DFT results

1. Pt2MoW [I4/mmm]: GGA-PBEsol (remark: without LO-TO splitting) top optical phonon 224 cm-1